Computed values

Compound & Case & Functional & Remark & Result \\
\hline
Ru(0001) + (2×2)-O_hcp at θ = 1/4 & reaction SiMe3(NMe2) → SiMe3* + NMe2* (SiMe3(NMe2) = (dimethylamino)trimethylsilane), supercell area of 1.01 nm² & rev-vdW-DF2//r2SCAN+rVV10 & not checked against measurements & ΔE_rxn (separated reactants → adsorbed products, surface annealed) -1.84 eV \\
dissociation of adsorbed Ti(NH)I3 into adsorbed Ti(NH)I2 and I on the N/Ti-terminated TiN(100) surface & - & rev-vdW-DF2 & this method puts whole depositions too far uphill & reaction energy with each species adsorbed separately 0.35 eV \\
bare Mo(110) surface & reaction MoOCl4 → MoOCl3* + Cl* at a full inhibitor layer of butanal (bound by butanal → C4H7O* + ½ H2; 5.9 per nm²), less one molecule per cell,, supercell area of 1.54 nm² & r2SCAN+rVV10 & not checked against measurements; a product has no bond to the surface, and might desorb & reaction energy from the separated reactants to the adsorbed products -2.05 eV \\
amorphous TiO2 with 4.1 OH per nm² & reaction O-H* + Ru(EtCp)(dmpd) → O-Ru(dmpd)* + EtCpH (Ru(EtCp)(dmpd) = (2,4-dimethylpentadienyl)(ethylcyclopentadienyl)ruthenium), 1.46 nm² cell & HSE06-D3(BJ)//r2SCAN+rVV10 & not checked against measurements; one patch of a glass that a learned potential made & reaction energy from the separated reactants to the adsorbed products -0.55 eV; reaction energy to the fully separated products, referenced to the separated reactants 1.07 eV; byproduct desorption energy, E_des 1.62 eV \\
Ir(111) + 1.0 F nm⁻² (terrace) & etch step *IrF5 + *F → IrF6(g) (the Ir is an adatom, and takes F from the terrace), cell area 1.02 nm² & RPBE//r2SCAN+rVV10 & not checked against measurements; the open-shell product is less sure & energy of reaction with the products at infinite separation 1.06 eV; ΔE_des of the volatile product from its most stable adsorbed configuration located 1.03 eV \\
methylated amorphous SiO2 with 2.8 × 10¹⁴ Si-CH3/cm² and 1.4 × 10¹⁴ OH/cm² (SiOCH model) & reaction O-H* + AsH3 → O-AsH2* + H2, supercell area of 1.45 nm² & HSE06-D3(BJ)//r2SCAN+rVV10 & not checked against measurements; one patch of a glass that a learned potential made; the slab may have a lower form & reaction energy from the separated reactants to the adsorbed products 0.25 eV; reaction energy to the fully separated products, referenced to the separated reactants 0.32 eV; byproduct desorption energy, E_des 0.07 eV \\
surface reaction cyclo[CH(O)CH2CH2CHCHCH2CH2CH](ads) → cod(ads) + O(ads) on Rh(211) & cod: 1,5-cyclooctadiene & RPBE//rev-vdW-DF2 & not checked against measurements & reaction energy with each species adsorbed separately -0.93 eV \\
CH3C(CH3)NH(ads) → CH3C(CH3)N(ads) + H(ads) on hexagonal MoSi2(10-11) (Si termination) & - & r2SCAN+rVV10//rev-vdW-DF2 & not checked against measurements & reaction energy with each species adsorbed separately -0.20 eV \\
bare a-Al2O3 & reaction [C4H12NSi]* + Hf(NMe2)4 → NMe2* + [C4H12NSi]Hf(NMe2)3* (Hf(NMe2)4 = tetrakis(dimethylamido)hafnium) at a full inhibitor layer of (dimethylamino)trimethylsilane (bound by SiMe3(NMe2) → SiC4H12N* + CH3*; 0.9 per nm²), supercell area of 1.11 nm² & ωB97M-V//r2SCAN+rVV10 & not checked against measurements; one patch of a glass that a learned potential made & reaction energy from the separated reactants to the adsorbed products -1.32 eV \\
the reaction SiF2I* → SiFI* + F* on Si-terminated C49-TiSi2(021) (axes a < c < b) & - & rev-vdW-DF2 & not checked against measurements; a pose with a barely broken bond is lower & reaction energy with each species adsorbed separately -0.09 eV \\
bare W(110) surface & reaction Hf(NEtMe)4 → C12H31HfN4* + H* (by C-H scission; Hf(NEtMe)4 = tetrakis(ethylmethylamido)hafnium) at a full inhibitor layer of ethanol (bound by EtOH → C2H5O* + ½ H2; 6.7 per nm²), supercell area of 1.48 nm² & optB88-vdW//r2SCAN+rVV10 & not checked against measurements; the inhibitors move aside, over an unknown barrier & reaction energy from the separated reactants to the adsorbed products 0.62 eV \\
Si(110) with H termination away from the reaction site & reaction Ge2H5* → GeH* + GeH4(g) (elimination from an adsorbed fragment; the group's GeH3 leaves with one of its own H atoms) at two bonded surface atoms (Ge-Ge2H5 and Ge-H), surface supercell of 1.25 nm² & ωB97M-V//r2SCAN+rVV10 & not checked against measurements & overall reaction energy, products separated 1.64 eV \\